{"compound": "a-InGaZnO4", "system": "In atom (bonded to 6 O; 3.94 Å from the defect) at an O vacancy holding one H (charge +1; as H on metal; the missing O was bonded to 1 In and 3 Zn; nearest metals Zn at 1.9 Å, Zn at 2.0 Å, In at 2.0 Å, Zn at 2.8 Å and Zn at 3.3 Å)", "method": "LAK on r2SCAN geometries", "remark": "such values missed their lab check, which had only other elements; a learned potential made the glass; includes a lasting rearrangement of the glass", "¹¹⁵In quadrupolar coupling constant C_Q [MHz]": -100}
{"compound": "amorphous In-Ga-Zn-O (In:Ga:Zn = 5:1:3)", "system": "In atom (bonded to 6 O; 2.53 Å from the defect) (the lower in coupling of 2 such) at interstitial H (charge +1; as a hydroxyl; nearest metals In at 2.5 Å, In at 2.5 Å, In at 3.0 Å, In at 3.0 Å and In at 3.0 Å)", "method": "HSE06 on r2SCAN geometries", "remark": "such values missed their lab check, which had only other elements; a learned potential made the glass", "¹¹⁵In quadrupolar coupling constant C_Q [MHz]": -232}
{"compound": "a-In-Ga-O (cation ratio In:Ga = 3:1)", "system": "In atom (bonded to 6 O at 2.15 to 2.34 Å), defect-free, melt-quenched sample 4", "method": "DFT-r2SCAN", "remark": "such values missed their lab check, which had only other elements; a learned potential made the glass", "¹¹⁵In quadrupolar coupling constant C_Q [MHz]": -163, "electric field gradient asymmetry parameter": 0.86}
{"compound": "amorphous In-Ga-Zn-O (In:Ga:Zn = 4:2:3)", "system": "In atom (bonded to 6 O; to 5 O without the defect; 2.05 Å from the defect) at an O vacancy (charge +2; the missing O was bonded to 3 In and 1 Ga; nearest metals In at 2.0 Å, In at 2.4 Å, In at 2.7 Å, Ga at 2.9 Å and In at 3.2 Å)", "method": "DFT-r2SCAN", "remark": "such values missed their lab check, which had only other elements; a learned potential made the glass; the sign means little, as η is near 1", "¹¹⁵In quadrupolar coupling constant C_Q [MHz]": -171, "electric field gradient asymmetry parameter": 0.97}
{"compound": "amorphous In-Ga-Zn oxide (In:Ga:Zn = 3:1:2)", "system": "In atom (bonded to 6 O at 2.13 to 2.42 Å), defect-free, quenched sample 7", "method": "DFT-r2SCAN", "remark": "such values missed their lab check, which had only other elements; a learned potential made the glass", "¹¹⁵In quadrupolar coupling constant C_Q [MHz]": 244, "electric field gradient asymmetry parameter": 0.33}
{"compound": "a-In2O3", "system": "In atom (bonded to 5 O; 3.79 Å from the defect) at an O vacancy holding two H (charge 0; as two H on metals; the missing O was bonded to 4 In; nearest metals In at 2.1 Å, In at 2.4 Å, In at 2.7 Å, In at 2.8 Å and In at 3.5 Å)", "method": "HSE06 on r2SCAN geometries", "remark": "such values missed their lab check, which had only other elements; a learned potential made the glass; includes a lasting rearrangement of the glass", "¹¹⁵In quadrupolar coupling constant C_Q [MHz]": 179}
{"compound": "amorphous In-Ga-Zn oxide (In:Ga:Zn = 2:1:1)", "system": "In atom (with a share of the trapped electrons; neighbours O at 2.11, 2.18, 2.18 and 2.30 Å; nearest metal In at 2.89 Å; 2.71 Å from the defect) at interstitial H (charge -1; as a hydroxyl; nearest metals Ga at 2.4 Å, Ga at 2.7 Å, In at 2.7 Å, Ga at 2.8 Å and Ga at 3.1 Å)", "method": "HSE06 on r2SCAN geometries", "remark": "such values missed their lab check, which had only other elements; a learned potential made the glass; the structure isn't a minimum in HSE06; it may ionize in a larger cell; metals trap two of the electrons, and in HSE06 such forms are almost never as stable as charge +1", "¹¹⁵In quadrupolar coupling constant C_Q [MHz]": 271, "electric field gradient asymmetry parameter": 0.50}
{"compound": "amorphous In-Ga-Zn-O (In:Ga:Zn = 3:1:1)", "system": "In atom (bonded to 5 O; 2.06 Å from the defect) at an O vacancy (charge 0; the missing O was bonded to 3 In and 1 Ga; nearest metals In at 2.1 Å, In at 2.1 Å, Ga at 2.2 Å, In at 2.4 Å and In at 2.6 Å)", "method": "LAK on r2SCAN geometries", "remark": "such values missed their lab check, which had only other elements; a learned potential made the glass; it may ionize in a larger cell", "¹¹⁵In quadrupolar coupling constant C_Q [MHz]": -199}
{"compound": "amorphous In-Ga-Zn oxide (In:Ga:Zn = 10:1:1)", "system": "In atom (bonded to 6 O; 3.77 Å from the defect) at interstitial H (charge -1; as a hydroxyl; nearest metals In at 2.6 Å, In at 2.7 Å, In at 2.7 Å, In at 2.8 Å and In at 2.9 Å)", "method": "HSE06 on r2SCAN geometries", "remark": "such values missed their lab check, which had only other elements; a learned potential made the glass; it may ionize in a larger cell; metals trap two of the electrons, and in HSE06 such forms are almost never as stable as charge +1", "¹¹⁵In quadrupolar coupling constant C_Q [MHz]": 184}
{"compound": "amorphous In-Zn oxide (In:Zn = 5:1)", "system": "In atom (bonded to 5 O; 3.91 Å from the defect) at interstitial H (charge +1; as a hydroxyl; nearest metals Zn at 2.2 Å, In at 2.5 Å, In at 2.5 Å, Zn at 2.7 Å and In at 2.8 Å)", "method": "DFT-r2SCAN", "remark": "such values missed their lab check, which had only other elements; a learned potential made the glass", "¹¹⁵In quadrupolar coupling constant C_Q [MHz]": -186, "electric field gradient asymmetry parameter": 0.63}
{"compound": "amorphous In-Ga-Zn-O (In:Ga:Zn = 1:1:2)", "system": "In atom (bonded to 5 O; 2.84 Å from the defect) at an O vacancy holding one H (charge +1; as H on metal; the missing O was bonded to 1 In and 2 Zn; nearest metals Zn at 1.8 Å, Zn at 1.9 Å, In at 2.8 Å, Zn at 2.8 Å and Zn at 3.3 Å)", "method": "HSE06 on r2SCAN geometries", "remark": "such values missed their lab check, which had only other elements; a learned potential made the glass", "¹¹⁵In quadrupolar coupling constant C_Q [MHz]": -483}